Computed values

formula, symmetry, theory, formation energy [eV per atom]
Na₂Sc₂ThTe₆, No. 12, r²SCAN+rVV10, -1.39